Computed values

formula & case & method & remark & energy change per molecule added on taking the packing density from 2.60 to 3.04 per nm² (negative if energy is released) [eV] & energy change per molecule added on taking the packing density from 3.04 to 3.64 per nm² (negative if energy is released) [eV] \\
\hline
bare (111)-oriented copper surface & ordered monolayer of the phosphonic acid C6H6F9O3P (R-PO(OH)2 → RPO3H* + ½ H2, R = 1H,1H,2H,2H-perfluorohexyl) & r2SCAN+rVV10 on rev-vdW-DF2 geometries & not checked against measurements; a small difference, which magnifies errors & -3.7 & -2.3 \\